Calculated properties

r2SCAN+rVV10 with HSE06 band edges run on rhombohedral Bi2Te3 (R-3m), Pd on Bi's site (remark: such peaks were too low in GaN; this method missed its lab check on levels) finished: peak photon energy emitted if hole capture by the -1 charge state is radiative = 0.30 eV
r2SCAN with HSE06 band edges run on Al8SbAs7 (F-43m, No. 216), Ru_{Al} center, ordered-alloy host, Wyckoff position 16e, coordinated by 3 As and 1 Sb (mean bond length 2.49 Å) (remark: such peaks were too low in GaN) finished: peak photon energy emitted if hole capture by the 0 charge state is radiative = 0.73 eV
r2SCAN with HSE06 band edges + a polaron self-interaction correction run on wurtzite BeO (P63mc), Sr on Be's site (remark: the carriers may be the host's own; such peaks were too low in GaN) finished: vertical emission energy for radiative electron capture by the +1 state = 6.88 eV
r2SCAN with HSE06 band edges run on B-Ta2O5, Co_{i} center (remark: a lower state may be missing; such peaks were too low in GaN) finished: peak photon energy emitted if hole capture by the +1 charge state is radiative = 2.28 eV
r2SCAN with HSE06 band edges run on MgZn3Se4 (P-43m, No. 215), Re_{Zn} center, ordered phase of the alloy (remark: such peaks were too low in GaN) finished: vertical emission energy for radiative electron capture by the +2 state = 1.59 eV
r2SCAN+rVV10 with HSE06 band edges run on AlSb, Cu_{Al} center (remark: such peaks were too low in GaN; this method missed its lab check on levels) finished: vertical emission energy for radiative electron capture by the -1 state = 0.81 eV
r2SCAN with HSE06 band edges run on alpha-NbO2 (I41/a), C on O's site, on the 16f site with 3 Nb neighbours at a mean 2.04 Å (remark: a lower state may be missing; a charge may not be stable; such peaks were too low in GaN) finished: peak photon energy emitted if hole capture by the -1 charge state is radiative = 0.54 eV
r2SCAN+rVV10 with HSE06 band edges run on MgZnSe2 (P-4m2, No. 115), Si_{Mg} center, ordered phase of the alloy (remark: such peaks were too low in GaN) finished: peak photon energy emitted if hole capture by the 0 charge state is radiative = 0.69 eV
r2SCAN with HSE06 band edges run on alpha-Ga2O3, Se_{O} center (remark: such peaks were too low in GaN) finished: vertical emission energy for radiative electron capture by the +1 state = 1.79 eV
r2SCAN+rVV10 with HSE06 band edges run on orthorhombic Sb2S3, Ge_{S} center, at the 4c position, 3 × Sb at ⟨d⟩ = 2.75 Å (remark: such peaks were too low in GaN) finished: peak photon energy emitted if hole capture by the -2 charge state is radiative = 0.67 eV
r2SCAN with HSE06 band edges + a polaron self-interaction correction run on HfZrO4 (P-1, No. 2), Ba_{Zr} center, ordered phase of the alloy (remark: a charge may not be stable; such peaks were too low in GaN) finished: vertical emission energy for radiative electron capture by the -1 state = 2.30 eV
r2SCAN with HSE06 band edges run on Ga3AlP4 (P-43m, No. 215), C_{Ga} center, ordered phase of the alloy (remark: a charge may not be stable; such peaks were too low in GaN; this method missed its lab check on levels) finished: peak photon energy emitted if hole capture by the 0 charge state is radiative = 0.69 eV
r2SCAN with HSE06 band edges run on InAl3P4 (P-43m, No. 215), Au_{i} center, ordered phase of the alloy (remark: a lower state may be missing; such peaks were too low in GaN) finished: peak photon energy emitted if hole capture by the 0 charge state is radiative = 1.32 eV
r2SCAN+rVV10 with HSE06 band edges run on cristobalite-like GeSe2 (I-42d, No. 122), Rh_{Ge} center (remark: such peaks were too low in GaN) finished: vertical emission energy for radiative electron capture by the 0 state = 0.99 eV
r2SCAN with HSE06 band edges run on PbZrO3 (Pbam), W on Pb's site, on the 4h site with 8 O neighbours at a mean 2.73 Å (remark: such peaks were too low in GaN) finished: peak photon energy emitted if hole capture by the +2 charge state is radiative = 1.24 eV
r2SCAN with HSE06 band edges run on luzonite-type Ga3AlAs4, Cr_{Al} center, ordered phase of the alloy (remark: such peaks were too low in GaN; this method missed its lab check on levels) finished: peak photon energy emitted if hole capture by the -1 charge state is radiative = 0.82 eV
r2SCAN with HSE06 band edges run on InAl3As4 (P-43m, No. 215), H_{As} center, ordered phase of the alloy (remark: such peaks were too low in GaN) finished: vertical emission energy for radiative electron capture by the +2 state = 0.72 eV
r2SCAN with HSE06 band edges run on diamond-cubic Ge (Fd-3m), Ce on Ge's site (remark: an unsure finite-size correction; not converged with the cell's size; such peaks were too low in GaN; this method missed its lab check on levels) finished: vertical emission energy for radiative electron capture by the +1 state = 0.45 eV
r2SCAN with HSE06 band edges run on YAl3N4 (Cm, No. 8), Bi_{Y} center, ordered phase of the alloy (remark: such peaks were too low in GaN) finished: vertical emission energy for radiative electron capture by the +2 state = 1.40 eV
r2SCAN with HSE06 band edges run on Pb2ZrTiO6 (R3m, No. 160), Cr_{Pb} center, site 3a, first coordination shell 9 × O, average site–O distance 2.77 Å (remark: a lower state may be missing; such peaks were too low in GaN; this method missed its lab check on levels) finished: peak photon energy emitted if hole capture by the 0 charge state is radiative = 0.87 eV
r2SCAN+rVV10 with HSE06 band edges run on monoclinic As2Se3 (P21/c, No. 14), Ag_{As} center, 4e site, 3-fold Se coordination, ⟨d⟩ = 2.42 Å (remark: a charge may not be stable; such peaks were too low in GaN) finished: peak photon energy emitted if hole capture by the -1 charge state is radiative = 0.52 eV
r2SCAN with HSE06 band edges run on rhombohedral BaTiO3, Si_{O} center (remark: such peaks were too low in GaN) finished: peak photon energy emitted if hole capture by the +2 charge state is radiative = 2.17 eV
r2SCAN with HSE06 band edges run on α-TeO2 (P41212, No. 92), K_{Te} center (remark: such peaks were too low in GaN) finished: vertical emission energy for radiative electron capture by the +1 state = 1.49 eV
r2SCAN+rVV10 with HSE06 band edges run on rock salt PbS, C_{i} center (remark: a lower state may be missing; such peaks were too low in GaN; this method missed its lab check on levels) finished: vertical emission energy for radiative electron capture by the +1 state = 0.37 eV